{"compound": "Ga₂S₃", "space_group": "I-42d, tetragonal", "observed": "Ga2S3 (γ, F-43m): electronic permittivity = 5.8 (298 K, infrared reflectivity)", "method": "r²SCAN", "electronic contribution to the dielectric constant from r2SCAN": 5.78}